Simulation summary

Calculations on Pb5STe2Se2 (space group Imm2) with BLYP (remark: doubtful: the cell and its end members may not have kept one structure) yield a mixing energy relative to Pb<sub>5</sub>SSe<sub>4</sub> and Pb<sub>5</sub>STe<sub>4</sub> in the Immm structure of 11.05 meV atom⁻¹.
Calculations on a (10-10) film of RuCoCu (about 9 Å thick, with Pd for the outermost Cu) with DFT-PBEsol yield a calculated band-gap energy of 0.00 eV.
With HSE06+D3, we obtain for monoclinic silver tetrachloroaurate (space group C2/c, No. 15) a mean interlayer d-spacing of 5.562 Å.
With SevenNet-l3i5+D3(BJ) (machine-learned potential), we obtain for orthorhombic HfO<sub>5</sub>Sc<sub>2</sub> (space group Cmcm, No. 63) a V/N of 13.5 Å3/atom.
With DFT-r2SCAN, we obtain for orthorhombic Nb<sub>2</sub>PtZr (space group Ama2, No. 40) (remark: doubtful) a mixing energy relative to Nb<sub>3</sub>Pt and Zr<sub>3</sub>Pt in the Pm-3n structure of -12.94 meV atom⁻¹.
Calculations on a V<sub>Pt</sub>[0] center (site 2 of 2) in trigonal Pt<sub>3</sub>Se<sub>10</sub>Zr<sub>2</sub> (space group P-3m1, No. 164) (45-atom cell, chemical potentials of the pure elements) with DFT-r2SCAN (remark: doubtful: it includes the strain energy of another functional's geometry) yield a defect formation enthalpy ΔH<sub>f</sub> of 3.63 eV.
With DFT-HSE06, we obtain for hexagonal triiron silicide (space group P6<sub>3</sub>/mmc, No. 194) a calculated band-gap energy of 0.00 eV. Experimentally, Fe3Si (Fm-3m) has a band gap of 0 eV (metallic, no gap).
Calculations on tetragonal Al<sub>8</sub>Si(101) surface (space group I4/mmm, No. 139) (thickness t = 10.8 Å) with r²SCAN+rVV10 yield a work function Φ of 4.34 eV.
Calculations on a Cd<sub>In</sub> center (6-fold site) in monoclinic In<sub>4</sub>LaPd (space group P2<sub>1</sub>/m, No. 11) (on 1 of 16 sublattice sites) with r²SCAN+D3(BJ) yield a substitution energy of 0.15 eV.
With DFT-PBEsol, we obtain for the (001) surface of CsVSe2 (space group C2/c) (10.6 Å film) a calculated band-gap energy of 0.24 eV.
With DFT-r2SCAN, we obtain for a neutral O vacancy in CdGa2O4 (space group P-42m) (28-atom cell, from the pure elements) a defect formation enthalpy ΔH<sub>f</sub> of 4.13 eV.
Calculations on hexagonal C<sub>2</sub>Nb<sub>4</sub>SnZn (space group P-6m2, No. 187) with PET-MAD-S 1.6 (machine-learned potential) yield a C44 of 94.73 GPa, a VRH Poisson's ratio of 0.290, a polycrystalline longitudinal elastic wave velocity v<sub>l</sub> of 5.449 km/s, a transverse sound velocity v<sub>t</sub> of the polycrystalline aggregate of 2.961 km/s and a θ<sub>D</sub> from the mean sound velocity of 398.0 K.
With MACE-MPA-0 (machine-learned potential), we obtain for a V<sub>B</sub>[0] center (site 3 of 3) in monoclinic B<sub>5</sub>H<sub>3</sub>O<sub>11</sub>Sr<sub>2</sub> (space group C2, No. 5) (42-atom cell, chemical potentials of the pure elements) a defect formation enthalpy ΔH<sub>f</sub> of 8.85 eV.
Calculations on a Ge<sub>Fe</sub>[0] center in tetragonal FeGeMg<sub>2</sub>Rh<sub>4</sub> (space group P4/mmm, No. 123) (calculated in a cell of 32 atoms) with DFT-r2SCAN yield a mean outward displacement of first-shell atoms from the defect site of -0.025 Å and a maximum host-atom displacement of 0.028 Å.
With optB86b-vdW, we obtain for tetragonal Ag<sub>5</sub>SbZn (space group P4/mmm, No. 123) a DOS near E<sub>F</sub> (about ±0.4 eV) of 0.349 states/eV per atom.
Calculations on a N<sub>C</sub> center (3-fold site) in monoclinic ZnC<sub>4</sub>H<sub>4</sub>O<sub>4</sub> (space group C2, No. 5) (on 1 of 16 sublattice sites) with PBE0 yield a calculated largest gap near E<sub>F</sub> of 4.090 eV, a calculated E<sub>gap</sub> (HOMO-LUMO) of 4.090 eV, a net μ<sub>spin</sub> per cell of 1 μB and a max. atomic spin moment m<sub>s</sub> of 0.341 μB.